Simulation summary

- SrRuO3 [P21/m]: LDA (remark: without LO-TO splitting) highest Γ-point phonon frequency 744 cm⁻¹